DFT results

In the lab, B6O (R-3m) shows a density of 2.64 g/cm³ (B4C type, powder). With DFT (r2SCAN), we obtain for alpha-B6O a ρ of 2.62 g/cm³, an E_hull (compound itself excluded from the hull) of -41 meV atom⁻¹ and a cohesive energy of 6.47 eV per atom. With DFT (r2SCAN), we obtain for CoAlB3O8H (space group P2_1/m) an average volume per atom of 7.1 A^3/atom.